Calculated properties

monoclinic InSc₅N₆ (P2/m), neutral N vacancy (site 4 of 4), 24 atoms per supercell, pure elements as reference by GGA-PBEsol => energy of formation 4.0 eV